DFT results

| Compound | Space group | Method | Remark | ΔH_mix relative to ZnTe (F-43m) and BeTe (F-43m) [meV atom⁻¹] |
|---|---|---|---|---|
| beryllium zinc telluride (Be3ZnTe4) | P-43m | r2SCAN+D4 | doubtful: it includes the strain energy of another functional's geometry | 16.71 |